crystal  space group  case  functional  largest atomic spin magnetic moment [Bohr magnetons]  energy relative to the unstrained structure [meV atom⁻¹]  mean biaxial stress (tension positive) [GPa]
Eu2H3Cl  P-3m1  +1.6% (0001) biaxial strain  GAM  6.764  2.003  1.373